{"formula": "Sc2CF2", "sg": "R-3m, no. 166", "xc": "TASK", "calculated band gap E_g [eV]": 1.68}
{"formula": "magnesium carbodiimide", "sg": "R-3m, no. 166", "case": "-2% strain applied along the [0001] axis", "xc": "HSE06", "calculated band gap E_g [eV]": 5.35}
{"formula": "SrCa2Cr3Ni3P6", "sg": "F222, no. 22", "case": "at a pressure of 6 GPa", "xc": "M06-SX", "calculated band gap E_g [eV]": 0.00}
{"formula": "ordered Hf0.5Zr0.5V2MoC3", "sg": "Pm, no. 6", "case": "lattice fixed to that of HfZrTa4Mo2C6", "xc": "HSE06", "calculated band gap E_g [eV]": 0.00}
{"formula": "Ti5Ir3Ga2", "sg": "P3m1, no. 156", "xc": "HSE06", "calculated band gap E_g [eV]": 0.00}
{"formula": "Ca2CdO3", "sg": "P-3m1", "xc": "LC-ωPBE", "calculated band gap E_g [eV]": 9.31}
{"formula": "Pb5SnZnSe7", "sg": "R3m", "case": "+2% uniaxial strain along [0001]", "xc": "r2SCAN", "calculated band gap E_g [eV]": 0.48}
{"formula": "CdTl4P4Se", "sg": "R3m, no. 160", "xc": "HSE06", "calculated band gap E_g [eV]": 0.00}